Calculated properties

Q: What does the study of a defect (r²SCAN+rVV10, against HSE06's band edges) give for P on S's site in AgCuAl2S4 in I-4?
A: The defect formation energy at mid-gap under the most favorable growth conditions is 1.21 eV.

Q: What does revTPSS give for tetragonal barium palladium platinum germanide BaPdPtGe2 in I-4m2, no. 119?
A: The formation energy per atom is -0.69 eV per atom.

Task: estimate the RPBE result for the (0001) surface of CuBe7Zn4 in R3m.
Answer: OH adsorption energy (RPBE) -1.71 eV, RPBE adsorption energy of Cl -1.55 eV and RPBE adsorption energy difference ΔE_Cl − ΔE_OH 0.16 eV

Q: What does r2SCAN give for Fe3NiAl4 in P4/mmm?
A: The maximum magnetic moment on an individual atom is 2.38 μB, the μ_0M_s is 0.00 T and the magnitude of the spin polarization at the Fermi level is 0.00 %.

Task: estimate the r2SCAN result for La8LuSc7SbAsSe12S8Br2 in P1.
Answer: volume 25.5 Å³ per atom

Task: estimate the r²SCAN+U result for a neutral V vacancy in MgVO2 in Fd-3m.
Answer: ΔM_tot per vacancy 1 μB

Task: estimate the r2SCAN result for monoclinic LiGd2SiB3O10 in P21, no. 4.
Answer: net magnetic moment μ 0.00 μ_B/atom

Q: What does r2SCAN give for tetragonal cobalt aluminum antimonide Co2AlSb in I4/mmm, no. 139?
A: The formation energy per atom is -0.01 eV per atom.

Task: estimate the r2SCAN result for a trigonal Zr-Cu-Al compound Zr4CuAl7(20-21) slab in P-3m1, no. 164.
Answer: γ_surf 1.81 J/m^2

Task: estimate the r2SCAN result for Ba4CaPt2In in I4/mcm.
Answer: volume 36.9 Å³ per atom

Q: What does r2SCAN give for hexagonal KTi2O2N in P63/mmc, no. 194?
A: The volume is 11.3 Å³ per atom.

Task: estimate the the study of a defect (r²SCAN+rVV10, against HSE06's band edges) result for a hydrogen interstitial in monoclinic Cu2SiSe3 in Cc, no. 9.
Answer: defect formation energy at mid-gap under the most favorable growth conditions 1.33 eV and formation energy of interstitial H⁺ with the Fermi level at the valence band maximum 1.38 eV

Task: estimate the r2SCAN result for Pd16S7 in I-43m.
Answer: bulk modulus K 144 GPa

Q: What does r2SCAN give for tetragonal cesium tantalum gallium antimonide CsTa8Ga2Sb4 in P4/mmm, no. 123 (remark: the magnetic order is undecided)?
A: The net magnetic moment μ is 0.08 μ_B/atom.

Q: What does r2SCAN give for the (110) surface of Ta6Ni16Ge7 in Fm-3m (no spin)?
A: The γ_surf is 2.12 J/m^2.

Task: estimate the r2SCAN result for CaRh in Pm-3m.
Answer: crystal density 6.10 g/cm³, E_hull (compound itself excluded from the hull) 130 meV/atom, cohesive energy 4.02 eV per atom and electronic DOS g(EF) 0.53 per eV per atom